Calculated properties

crystal	system	theory	remark	result
the gas-phase oxygen transfer MoBr4 + N2O → MoOBr4 + N2	-	PBE0-D3(BJ) on a saddle from the learned potential OrbMol-v2	not checked against measurements; DFT didn't confirm this saddle; a far lower saddle may exist	triplet transition-state electronic energy versus separated reactants 172.9 kJ mol⁻¹
the gas-phase protolysis Ti(N(CH3)2)3Cp + HCl → Ti(N(CH3)2)3Cl + CpH	-	r²SCAN-D4 on a saddle from the learned potential OrbMol-v2	not checked against measurements; DFT didn't confirm this saddle	electronic energy change from the separated reactants to the transition structure on the singlet potential energy surface 71.4 kJ mol⁻¹
gas-phase reaction MoOF4 + Si(OSiH3)3 → MoF4 + Si(O)(OSiH3)3	second reactant: a molecular model of an E′ centre, which is a threefold Si with an unpaired electron; surface modeled: silica	r²SCAN-D4 on a saddle from the learned potential OrbMol-v2	not checked against measurements; DFT didn't confirm this saddle	transition-state electronic energy relative to the separated reactants (doublet path, step 2 of 2) 154.4 kJ/mol
ligand redistribution Co(CH2CHCH2)(CO)3(g) + Al(CH3)3(g) → Co(CH3)(CO)3(g) + Al(CH2CHCH2)(CH3)2(g)	-	ωB97M-V on a saddle from the learned potential OrbMol-v2	not checked against measurements; DFT didn't confirm this saddle	saddle-point electronic energy relative to the reactant asymptote on the singlet PES (step 1 of 2) 49.3 kJ mol⁻¹